Computed values

We ran DFT (r2SCAN) on the MnBa$_{3}$N$_{3}$(0001) surface [#176] (10.9 Å film) (remark: doubtful) and found that its density of states within about 0.2 eV of the Fermi energy is 0.412 states/eV per atom and its spin polarization around the Fermi energy is 99.30 %.

When CoPt2Pd [P4/mmm] is calculated with DFT (r2SCAN), the density of states within about 0.2 eV of the Fermi energy is 0.816 states/eV per atom, the average v$_{F}$ is 4.879 10⁵ m/s, the spin polarization around the Fermi energy is -46.63 % and the maximum spin magnetic moment on a single atom is 2.247 Bohr magnetons.

When Ni$_{2}$Hf$_{3}$Si$_{4}$ [#12] is calculated with hybrid DFT (HSE06), the density of states within about 0.2 eV of the Fermi energy is 0.238 states/eV per atom.

We ran DFT (r2SCAN) on a slab cut parallel to the (11-20) plane of VTiC$_{2}$ (about 7 Å thick (on the ordered crystal's own axes), with Cr for the outermost V) and found that its density of states within about 0.2 eV of the Fermi energy is 0.343 states/eV per atom, its spin polarization around the Fermi energy is 55.84 % and its maximum spin magnetic moment on a single atom is 2.242 Bohr magnetons.

We ran hybrid DFT (HSE06) on the InPd$_{3}$Hf$_{2}$(10-10) surface [#164] (12.0 Å film) and found that its density of states within about 0.2 eV of the Fermi energy is 0.466 states/eV per atom.

When the (010) surface of Hf2ZrTiN2 [Amm2] (11.2 Å film) is calculated with DFT (r2SCAN), the density of states within about 0.2 eV of the Fermi energy is 0.720 states/eV per atom.

We ran DFT (r2SCAN) on C40 VSi$_{2}$ [#181] and found that its density of states within about 0.2 eV of the Fermi energy is 0.545 states/eV per atom.

When the Pd$_{3}$Rh$_{2}$(0001) surface [#166] (11.1 Å film) is calculated with optB88-vdW, the density of states within about 0.2 eV of the Fermi energy is 2.378 states/eV per atom.

When the MoZr$_{5}$(101) surface [#123] (9.5 Å film) is calculated with SOGGA, the density of states within about 0.2 eV of the Fermi energy is 1.536 states/eV per atom.

When Ag$_{2}$Mg$_{5}$Ca [#71] is calculated with DFT-PBEsol, the density of states within about 0.2 eV of the Fermi energy is 0.492 states/eV per atom.

We ran optB88-vdW on Fe5CoPt4 [Pmmm] and found that its density of states within about 0.2 eV of the Fermi energy is 0.784 states/eV per atom, its spin polarization around the Fermi energy is -46.21 % and its maximum spin magnetic moment on a single atom is 2.829 Bohr magnetons.

When the Cu$_{4}$Ag$_{5}$(10-10) surface [#157] (8.3 Å film) is calculated with r²SCAN+D3(BJ) (remark: doubtful), the density of states within about 0.2 eV of the Fermi energy is 0.259 states/eV per atom.

When Ni$_{2}$Zr$_{3}$Si$_{4}$ [#12] is calculated with r²SCAN+rVV10, the density of states within about 0.2 eV of the Fermi energy is 0.362 states/eV per atom.

We ran DFT-PBEsol on LiErS2 [R-3m] (remark: doubtful: the run may have ended in a false, metastable or unconverged electronic or spin state) and found that its density of states within about 0.2 eV of the Fermi energy is 3.942 states/eV per atom, its average v$_{F}$ is 0.268 10⁵ m/s, its spin polarization around the Fermi energy is -98.84 % and its maximum spin magnetic moment on a single atom is 2.674 Bohr magnetons.

When the HgCd$_{5}$O$_{6}$(010) surface [#12] (5.0 Å film) is calculated with DFT (r2SCAN), the density of states within about 0.2 eV of the Fermi energy is 0.283 states/eV per atom.

When the W$_{3}$Ta$_{2}$Si$_{10}$(100) surface [#12] (12.5 Å film) is calculated with DFT (r2SCAN), the density of states within about 0.2 eV of the Fermi energy is 0.354 states/eV per atom.

When Ru₂HoSi₂ [I4/mmm] is calculated with DFT (r2SCAN), the density of states within about 0.2 eV of the Fermi energy is 0.841 states/eV per atom, the spin polarization around the Fermi energy is -48.24 % and the maximum spin magnetic moment on a single atom is 3.979 Bohr magnetons. Experiment gives it an ordered moment of 9.25 μB (for Ho).

We ran DFT-PBEsol on the Au$_{3}$V(101) surface [#129] (9.1 Å film) and found that its density of states within about 0.2 eV of the Fermi energy is 0.660 states/eV per atom.

When Pd$_{2}$Cr$_{2}$C [#166] is calculated with DFT-PBEsol, the density of states within about 0.2 eV of the Fermi energy is 1.116 states/eV per atom, the Hill-averaged shear modulus G$_{H}$ is 107.3 GPa, the Hill-averaged Young's modulus is 278.7 GPa, the single-crystal elastic constant C11 is 384.2 GPa, the single-crystal elastic constant C12 is 143.3 GPa and the single-crystal elastic constant C13 is 149.1 GPa.

We ran DFT (LDA) on the AlRhIrMg(110) surface [#216] (4.3 Å film) and found that its density of states within about 0.2 eV of the Fermi energy is 1.118 states/eV per atom.

We ran DFT (r2SCAN) on the (110) surface of Au3In2Bi2 [C2/m] (12.2 Å film) and found that its density of states within about 0.2 eV of the Fermi energy is 0.387 states/eV per atom.

We ran DFT-PBEsol on the Pd$_{4}$Ti(001) surface [#87] (3.8 Å film) and found that its density of states within about 0.2 eV of the Fermi energy is 0.893 states/eV per atom.

When the Hf$_{3}$BSe$_{3}$(010) surface [#11] (8.9 Å film) is calculated with DFT-PBEsol, the density of states within about 0.2 eV of the Fermi energy is 0.290 states/eV per atom.

We ran DFT (r2SCAN) on the Sn$_{4}$Co(110) surface [#142] (8.7 Å film) and found that its density of states within about 0.2 eV of the Fermi energy is 0.444 states/eV per atom.

We ran DFT (r2SCAN) on Sc$_{2}$C [#164] and found that its density of states within about 0.2 eV of the Fermi energy is 0.776 states/eV per atom and its average v$_{F}$ is 2.203 10⁵ m/s.

When a slab cut parallel to the (110) plane of RuTi (about 9 Å thick) is calculated with DFT (LDA), the density of states within about 0.2 eV of the Fermi energy is 0.717 states/eV per atom.

When a sheet of MoVSe2Te2 [Pm] (2 layers) is calculated with v2-sregTM, the density of states within about 0.2 eV of the Fermi energy is 0.464 states/eV per atom, the spin polarization around the Fermi energy is -38.52 % and the maximum spin magnetic moment on a single atom is 0.799 Bohr magnetons.

We ran DFT-PBEsol on the Mo$_{3}$N$_{2}$(10-11) surface [#167] (4.2 Å film) and found that its density of states within about 0.2 eV of the Fermi energy is 0.653 states/eV per atom.

When the InZnY$_{2}$(110) surface [#123] (7.6 Å film) is calculated with hybrid DFT (HSE06), the density of states within about 0.2 eV of the Fermi energy is 0.642 states/eV per atom.

We ran DFT (LDA) on Ni$_{3}$Pt$_{3}$Co [#160] and found that its density of states within about 0.2 eV of the Fermi energy is 1.427 states/eV per atom, its spin polarization around the Fermi energy is -64.76 % and its maximum spin magnetic moment on a single atom is 1.806 Bohr magnetons.

We ran r²SCAN+SOC on a (100)-oriented K₂NaCdF₆ surface [I4/m, no. 87] (6.0 Å thick film) (remark: doubtful: the average over energy may be far from the value at the Fermi level itself, and can even change the other way) and found that its density of states within about 0.2 eV of the Fermi energy is 1.102 states/eV per atom.

When the Cu$_{7}$Ag$_{2}$(110) surface [#71] (8.4 Å film) is calculated with r²SCAN+SOC, the density of states within about 0.2 eV of the Fermi energy is 0.282 states/eV per atom.